We ran RPBE on a (1 1 0) slab of Cu2CdSnTe4 [I-4] (slab: large) and found that its DFT-RPBE OOH adsorption energy is 3.391 eV.